Simulation summary

* lead zirconium titanium oxide Pb2ZrTiO6 (space group Pmm2, orthorhombic), neutral Va_O center (next to 2 Zr), 30-atom cell: GGA-PBEsol mean outward displacement of first-shell atoms from the defect site 0.024 Å, max. displacement of host atoms 0.155 Å
* ordered Ge0.1Si0.9 (space group Cm, monoclinic), neutral Va_Si center (site 6 of 9), 30-atom cell: r²SCAN mean outward displacement of first-shell atoms from the defect site -0.575 Å, max. displacement of host atoms 2.096 Å
* magnesium manganese telluride MgMnTe2 (space group P3m1, trigonal), neutral Va_Te center (site 6 of 6), 36-atom cell: GGA-PBEsol mean outward displacement of first-shell atoms from the defect site -0.529 Å, max. displacement of host atoms 0.776 Å
* Si3C2Ge (space group C2), neutral C-on-Ge antisite, 36-atom cell: GGA-PBE mean outward displacement of first-shell atoms from the defect site -0.314 Å, max. displacement of host atoms 0.365 Å
* TiMnPd2Sb2 (space group R3m), neutral Pd-on-Ti antisite, 24-atom cell: DFT-LDA mean outward displacement of first-shell atoms from the defect site 0.131 Å, max. displacement of host atoms 0.137 Å
* W2S3Se (space group P3m1), neutral S-on-Se antisite (site 1 of 2), 36-atom cell: PBE+D3(BJ) mean outward displacement of first-shell atoms from the defect site -0.030 Å, max. displacement of host atoms 0.031 Å
* niobium vanadium oxide NbV3O8 (space group Cmmm, orthorhombic), neutral Va_O center (site 3 of 3), 24-atom cell: r²SCAN mean outward displacement of first-shell atoms from the defect site 0.282 Å, max. displacement of host atoms 0.393 Å
* BaLi2GeS4 (space group I-42m), neutral S vacancy, 32-atom cell: r²SCAN mean outward displacement of first-shell atoms from the defect site 0.047 Å, max. displacement of host atoms 0.389 Å
* TaSiC2 (space group P63mc), neutral Ta-on-Si antisite, 32-atom cell: GGA-PBE mean outward displacement of first-shell atoms from the defect site 0.122 Å, max. displacement of host atoms 0.167 Å
* gallium aluminum sulfide GaAlS3 (space group C2/m, monoclinic), neutral Ga_Al center, 30-atom cell: GGA-PBE mean outward displacement of first-shell atoms from the defect site 0.038 Å, max. displacement of host atoms 0.263 Å
* CoCuSn2 (space group P-3m1), neutral Cu-on-Co antisite, 36-atom cell: GGA-PBEsol mean outward displacement of first-shell atoms from the defect site 0.057 Å, max. displacement of host atoms 0.086 Å
* HfSSe (space group P3m1, trigonal), neutral Va_Hf center, under +1.5% of biaxial strain in the (0001) plane, 27-atom cell: PBE+D3(BJ) mean outward displacement of first-shell atoms from the defect site 0.208 Å, max. displacement of host atoms 0.968 Å